Si2CN4 (space group Aea2), Fe on C's site by r2SCAN (remark: this charge state isn't settled) => distance between Fe and its nearest neighbor N in the -2 charge state 1.68 Å, Fe off-site displacement, q = -2 1.23 Å